Calculated properties

## M-phase (P21/c) HfO2 (010) film with 6 layers of metal ions and vacuum on both sides, biaxial strain ε = -3%, bare surfaces
r2SCAN+rVV10 results
remark: not checked against measurements
mean QTAIM charge of the cations in cation plane 1 from the surface (top and bottom averaged): 2.59 e
mean QTAIM charge of the cations in cation plane 2 from the surface (top and bottom averaged): 2.63 e
mean QTAIM charge of the cations in cation plane 3 from the surface (top and bottom averaged): 2.64 e

## α-cristobalite SiO2(101) bearing 4.9 single silanols per nm², after substitution of 4.9 OH per nm² by F, reaction OH(surface) + 1/2 F2(g) → F(surface) + 1/2 O2(g) + 1/2 H2(g), surface area of 1.63 nm² per cell
HSE06//r2SCAN+rVV10 results
remark: not checked against measurements
mean energy change of the reaction on going from zero to this coverage: -0.65 eV

## B-doped layered hexagonal Al0.67Sc0.33N (16.7% of cation sites, layers held flat), film constrained in plane to the (0001) net of the wurtzite phase, equibiaxial strain -2%, alloy modeled by one Al24Sc16B8N48 SQS
HSE06 on r2SCAN+rVV10 geometries results
remark: this method missed its lab check
theoretical energy gap (counting any defect levels): 3.05 eV

## amorphous In-Ga-Zn-O (In:Ga:Zn = 2:2:1), In atom (bonded to 5 O; 2.67 Å from the defect) at interstitial H (charge -1; as a hydroxyl; nearest metals Zn at 2.4 Å, In at 2.7 Å, In at 2.8 Å, Ga at 2.9 Å and In at 3.1 Å)
r²SCAN results
remark: not checked against measurements; a learned potential made the glass; metals trap two of the electrons, and in HSE06 such forms are almost never as stable as charge +1; without the cell's charged background, about 0.2 eV higher per unit of positive charge; with the core hole its sign may differ
initial-state contribution to the In 1s binding energy shift from the average over In atoms in the defect-free film: 0.21 eV
change in the atom's initial-state In 1s binding energy on introducing the defect: -0.10 eV

## reaction Co(CO)(NO)(N2)(g) → Co(CO)(N2)(g) + NO(g)
PBE0-D3(BJ)//ωB97X-D3(BJ) results
remark: not checked against measurements; the double hybrid and the other functionals disagree
bond strength (BDE, 0 K): 1.69 eV

## Ru (P63/mmc), Ge on Ru's site at the basal ⟨a⟩ edge dislocation, Burgers vector 1/3⟨11-20⟩, line along ⟨1-100⟩, glide plane (0001), one defect per 9.3 Å of line
PBEsol results
dNN(Ge) in the bulk: 2.65 Å
Lowdin charge of Ge, bulk: -0.40 e

## amorphous InGaO_x (In/Ga = 3/1), In atom (bonded to 5 O; to 6 O without the defect; 3.63 Å from the defect) at interstitial H (charge -1; as H on metal; nearest metals In at 1.8 Å, In at 2.0 Å, Ga at 3.3 Å, Ga at 3.4 Å and Ga at 3.5 Å)
r²SCAN results
remark: such values missed their lab check, which had only other elements; a learned potential made the glass; usually not the lowest form at this charge; includes a lasting rearrangement of the glass
¹¹⁵In C_Q: -265 MHz
quadrupolar asymmetry: 0.79

## N substituting for O in a Ti3AlC(001)/monoclinic HfO2(001)/Ti3AlC(001) stack, within the monoclinic HfO2 layer, d = 4.6 Å from the electrode's outermost plane, interface 1, 3 Hf neighbours, 7.5×10¹³ cm^-2
HSE06 results
remark: one site in one model; run without spin
defect charge q for the Fermi level at that of the electrode: -1 e
defect-to-electrode electron transfer (Bader charge analysis): -0.24
shortest bond length of the N atom, to Hf: 2.07 Å
atoms-in-molecules (AIM) net charge on the nitrogen atom: -1.80 e

## reactant complex (RC) for MoOF4 + Si(CH3)(OSiH3)3 → MoO(CH3)F3 + SiF(OSiH3)3 in the gas phase, singlet; second reactant: a molecular model of a methyl; surface modeled: a low-k organosilicate
ωB97M-V//ωB97X-D3(BJ) results
remark: not checked against measurements
enthalpy relative to the separated reactants at 298 K: -60.5 kJ mol⁻¹

## bilayer WSSe with the S–S interface (Se–W–S/S–W–Se) and AbA BcB stacking, stacking written from the bottom layer up, anion sites capitalized, field-effect doping with two symmetric gates, 300 K electronic temperature, no relaxation upon doping, top vacuum referenced to bottom vacuum, both extrapolated to the midpoint between the two surface atomic planes
r2SCAN+rVV10 results
remark: this method missed its lab check
potential jump when doped with 3×10¹³ h⁺/cm²: -48.5 mV
potential jump when doped with 1×10¹³ h⁺/cm²: -57.9 mV
potential jump when doped with 0.3×10¹³ h⁺/cm²: -61.7 mV
Δφ at zero carrier concentration: -63.5 mV
potential step at an electron density of 0.3×10¹³ cm⁻²: -48.8 mV
potential step at an electron density of 1×10¹³ cm⁻²: -32.6 mV

## breaking of the Si–C bond in Si(OH)3-CH(SiH3)2 (model cluster for SiC or SiCO) by aqueous HF, 3 additional explicit H₂O, etchant at 1 mol L⁻¹, associative reaction path
ωB97M-V/SMD//B3LYP-D4 results
remark: this method missed its lab check; the change with temperature is unreliable
Gibbs free energy barrier at 80 °C (largest rise from the reactants or any preceding minimum): 145.4 kJ mol⁻¹
log10(k_Eyring/s⁻¹) per bond at 80 °C with 1 mol/L etchant: -8.6

## gas-phase dissociative electron attachment e⁻ + AlMe(OSiMe3) → AlMe + OSiMe3⁻
PBE0-D3(BJ)//ωB97X-D3(BJ) results
remark: not checked against measurements
reaction threshold energy from thermochemistry at 0 K: 1.46 eV

## substitutional Ru on the Ta site in amorphous Ta40W35Si25, mean value over the sites sampled
PBEsol on r2SCAN geometries results
remark: not checked against measurements; a learned potential made the glass; only 2 sites gave a value
energy of substitution with Ru and Ta chemical potentials taken from the bulk elements: 0.03 eV

## C adatom defect in free-standing monolayer InSe
r2SCAN+rVV10 results
remark: the same atoms are lower as another defect; not checked against measurements
formation energy when neutral (from graphite): 5.71 eV

## reaction AlH(CH3)2* → Al(CH3)2* + H* on Al-terminated θ-CuAl2(001) precovered with 6.8 CH3 per nm², in-plane cell area 1.46 nm²
r2SCAN+rVV10//rev-vdW-DF2 results
remark: this method puts whole depositions too far uphill; the surface itself rearranges; the layer rearranges into a higher form than its reference, and a lower one may exist
ΔE_rxn (species adsorbed separately): 0.16 eV

## an isolated pair of neutral H and Nb atoms, lowest electronic state found, relative to the separate atoms
scalar-relativistic ωB97M-V results
remark: not checked against measurements
interaction energy at a separation of 0.6 Å: 63.63 eV
interaction energy at a separation of 0.7 Å: 37.29 eV
interaction energy at a separation of 0.8 Å: 22.19 eV
interaction energy at a separation of 0.9 Å: 13.10 eV
interaction energy at a separation of 1 Å: 7.376 eV
interaction energy at a separation of 1.1 Å: 3.644 eV

## yttrium-doped Hf0.5Zr0.5O2, monoclinic P21/c polymorph, 6.25% cation-site substitution, 1.56% of O sites vacant as compensation, lattice-matched to the polar phase's (111) plane under +1% biaxial strain, own minimum-energy orientation, cation disorder from a single Hf15Zr15Y2O63 SQS
r²SCAN results
remark: not checked against measurements; the monoclinic phase is strongly distorted
ΔE relative to the polar Pca2_1 film: 37.8 meV per formula unit

## hydrogen interstitial (H_i) in a-In-Ga-Zn-O with In:Ga:Zn = 1:1:2, charge -1 (hydroxyl), O–Zn bond length 1.98 Å, O–In 2.24 and 2.39 Å, H to next O 2.41 Å
r²SCAN results
remark: a learned potential made the glass; this method's wavenumbers just missed their lab check
harmonic O-H stretching frequency: 3699 cm-1
d_O-H: 0.968 Å
QB(H): 0.55 e

## monoclinic IGZO (InGaZnO4) (P2/m, #10), N_O–V_In pair, ordered-cation model, ground-state structure for each q
DD-r2SCAN results
remark: its two charges lie on unlike sites or axes; not checked against measurements
transition level ε(+1/0) measured from the VBM: 2.79 eV
pressure coefficient of the (+1/0) transition level relative to the valence band maximum: 9 meV/GPa
pressure dependence of the (+1/0) level depth below EC, d(EC − ET)/dP: 14 meV/GPa

## CaZn5 (P6/mmm)
HSE06 results
remark: not checked against measurements
Fermi surface area (both spin channels included): 25.6 Å⁻²
average Fermi velocity: 10.8 ×10⁵ m/s
density of states at the Fermi level: 0.279 states/(eV atom)

## gas-phase reaction Hf(CH3O)(MeCp)2(CH3) + SiH(NH2)3 → HfH(CH3O)(MeCp)2 + Si(CH3)(NH2)3, second reactant: a molecular model of a hydride on nitride; surface modeled: silicon nitride
ωB97X-D3(BJ) results
distance between the Hf and C atoms of the reacting bond in the first reactant: 2.27 Å
Mayer bond order (MBO) of the reactive Hf–C bond in the first reactant: 1.07
Hirshfeld stockholder charge of the first reactant's hafnium atom: 0.56 e
d(Si–H) of the reacting bond in the second reactant: 1.49 Å
BO_Mayer(Si–H) of the reacting bond in reactant 2: 0.95
Si Hirshfeld charge (reactant 2): 0.42 e

## reaction Ti(N(CH3)2)2Cl* + Al(CH3)2Cl2* → Ti(N(CH3)2)2(CH3)Cl* + Al(CH3)Cl2* on Al-terminated Al3Ti(110)
optB88-vdW//rev-vdW-DF2 results
remark: the same calculation in rev-vdW-DF2 missed its lab check; only an estimate, as no saddle converged
transition-state energy relative to the separately adsorbed reactants: 1.39 eV

## zircon-type hafnium silicate, P_i
DD-RSH-CAM results
remark: a lower state may be missing; this method missed its lab check
transition level ε(+3/+1) measured from the VBM: 4.93 eV
transition level ε(+3/+1) measured down from the CBM: 3.94 eV
transition level ε(+1/-1) measured from the VBM: 5.56 eV
transition level ε(+1/-1) measured down from the CBM: 3.30 eV
transition level ε(-1/-3) measured from the VBM: 6.42 eV
transition level ε(-1/-3) measured down from the CBM: 2.44 eV

## wurtzite AlN (P63mc), Si on Al's site, charge +1, atom: N with 1 Si at 1.78 Å and 3 Al at 1.94 to 1.95 Å, 1.8 Å from the defect
r²SCAN results
ground-state q_Bader(N): -2.38 e
N Bader charge variation ΔQ with respect to the perfect lattice: 0.02 e

## gas-phase dissociation Pd(allyl)(NH2) → Pd(NH2) + allyl
CCSD(T)//ωB97X-D3(BJ) results
remark: not checked against measurements
bond strength (BDE, 0 K): 3.03 eV

## the gas-phase dissociation TiCp(NH2)3⁻ → TiCp(NH2)2⁻ + NH2
ωB97M-V//ωB97X-D3(BJ) results
remark: not checked against measurements
ΔE of dissociation at 0 K: 3.46 eV

## Σ27 (115)[1-10] symmetric tilt grain boundary in rock-salt HfN
r²SCAN results
remark: not checked against measurements
Griffith work of fracture to the crystal's plain, relaxed surfaces: 2.31 J/m^2
bulk W_sep on the GB planes: 4.06 J/m^2

## single gas-phase pair of neutral Na and Pd atoms, state: lowest found, energy reference: free atoms
scalar-relativistic LDA results
remark: not checked against measurements
interaction energy at a separation of 0.5 Å: 982.1 eV
interaction energy at a separation of 0.6 Å: 550.1 eV
interaction energy at a separation of 0.7 Å: 327.0 eV
interaction energy at a separation of 0.8 Å: 202.8 eV
interaction energy at a separation of 0.9 Å: 128.5 eV
interaction energy at a separation of 1 Å: 81.64 eV

## gas-phase dissociative ionization e⁻ + SnH(OMe)3 → SnH(OMe)2 + OCH3⁺ (rearranged) + 2 e⁻
PBE0-D3(BJ)//ωB97X-D3(BJ) results
remark: not checked against measurements
reaction threshold energy from thermochemistry at 0 K: 10.39 eV

## otherwise H-saturated Si(001)(2×1) containing SB steps without rebonding, reaction GeH2(g) → GeH2* (addition to dangling bonds; the Ge atom bridges the two sites) at two neighbouring atoms of a step's edge (bare Si and bare Si), A = 4.73 nm² per surface cell
r2SCAN+rVV10 results
bond length d_Ge–Si in the reaction product (shorter of two new bonds): 2.47 Å
d(Ge–Si) in the product (longer of the two new bonds): 2.47 Å

## hydrolytic Si–N scission by liquid H2O in a Si(NH2)3-NH2 cluster representing silicon nitride, +3 explicit H2O, pure H2O, associative
PBE0-D3(BJ)/SMD//B3LYP-D4 results
remark: this method missed its lab check; the change with temperature is unreliable; ωB97M-V's Si-N barriers are far below those from measured etch rates
log10 of the pseudo-first-order Eyring rate constant per bond in s⁻¹ at 80 °C in pure water: 1.3
log10 of the pseudo-first-order Eyring rate constant per bond in s⁻¹ at 160 °C in pure water: 1.9

## an intermediate of the gas-phase ligand exchange RuF5 + AlCl3 → RuClF4 + AlCl2F, quartet, with both the old and the new bonds, off the path
PW6B95-D3(BJ)//ωB97X-D3(BJ) results
remark: not checked against measurements; spin-contaminated
enthalpy relative to the separated reactants at 298 K: -198.8 kJ mol⁻¹